r2SCAN+rVV10//rev-vdW-DF2 run on HCOOH* → HCOO* + H* on Cp-precovered Rh(111) (1.9 Cp/nm²), A = 1.57 nm² (remark: the same calculation in rev-vdW-DF2 missed its lab check on clean surfaces' barriers; the slab's lower magnetic state isn't used) finished: ETS − E(separately adsorbed products) = 1.17 eV
rev-vdW-DF2 run on the reaction MoO2Cl2* + Si* → MoO2Cl* + SiCl* on Mo(110) precovered with 16.9 Si per nm², 1.12 nm² cell (remark: this method missed its lab check on clean surfaces' barriers; the surface itself rearranges) finished: ETS − E(separately adsorbed products) = 1.66 eV
optB88-vdW//rev-vdW-DF2 run on reaction SiH4* + Cl* → SiH3* + HCl* on Co/Si-terminated CoSi(100) precovered with 8.5 Cl per nm², A = 1.17 nm² (remark: the same calculation in rev-vdW-DF2 missed its lab check on clean surfaces' barriers; the surface itself rearranges; the barrier may be too high, as the path starts above the reactants' lowest state; the layer rearranges into a higher form than its reference, and a lower one may exist) finished: ETS − E(separately adsorbed products) = 2.24 eV
RPBE//rev-vdW-DF2 run on the reaction H2* → 2 H* on Ni/Si-terminated NiSi(111) precovered with 5.2 H per nm², 1.16 nm² cell (remark: the layer rearranges into a higher form than its reference, and a lower one may exist; the search may have missed a lower arrangement of the layer) finished: ETS − E(separately adsorbed products) = 0.53 eV, saddle-point energy with respect to the gaseous reactant = 0.74 eV